Within SevenNet-0 (machine-learned potential), the (110) surface of monoclinic Nb6C5 (slab thickness = 9.1 Å) is found to have a surface energy per unit area of 2.29 J/m².
Within r²SCAN+rVV10, the (100) surface of Ni2Cu3 (space group C2/m, no. 12) (slab thickness = 7.2 Å) (remark: doubtful: it includes the strain energy of another functional's geometry) is found to have a surface energy per unit area of 2.60 J/m².
Within CHGNet 0.3.0 (machine-learned potential), the (110) surface of RuFe (space group Pm-3m, no. 221) (slab thickness = 6.3 Å) is found to have a surface energy per unit area of 1.20 J/m².
The (100) surface of BaSrBi (space group I4/mmm, no. 139) (slab thickness = 7.6 Å) was studied in DFT-LDA (remark: doubtful: it includes the strain energy of another functional's geometry), where its surface energy per unit area equals 0.66 J/m².
Within DFT (PBE), the (010) surface of Sc4AlGaN6 (space group C2/m, no. 12) (slab thickness = 13.8 Å) (remark: doubtful: it includes the strain energy of another functional's geometry) is found to have a surface energy per unit area of 2.50 J/m².
The (110) surface of YScN2 (space group P4/mmm, no. 123) (slab thickness = 16.6 Å) was studied in PET-OMat-S (machine-learned potential), where its surface energy per unit area equals 0.93 J/m².
Within DFT (PBEsol), the (100) surface of YTiGe (space group P4/nmm, no. 129) (slab thickness = 4.0 Å) is found to have a surface energy per unit area of 1.65 J/m².
Within DFT (PBEsol), the (110) surface of Heusler NbNi2Al (slab thickness = 6.3 Å) is found to have a surface energy per unit area of 2.20 J/m².
The (101) surface of RhPb2 (space group I4/mcm, no. 140) (slab thickness = 11.2 Å) was studied in DFT (PBE), where its surface energy per unit area equals 0.55 J/m².
The (010) surface of ordered Hf0.5Ti0.5Ge (space group Amm2, no. 38) (slab thickness = 7.6 Å) was studied in DFT-LDA (remark: doubtful: it includes the strain energy of another functional's geometry), where its surface energy per unit area equals 1.93 J/m².
The (100) surface of monoclinic CoGe (slab thickness = 11.3 Å) was studied in DFT (PBEsol) (remark: doubtful: it includes the strain energy of another functional's geometry), where its surface energy per unit area equals 2.00 J/m².
The (001) surface of Rh2Al9 (space group P21/c) (13.0 Å film) was studied in DFT-LDA (remark: doubtful: it includes the strain energy of another functional's geometry), where its surface energy per unit area equals 1.92 J/m².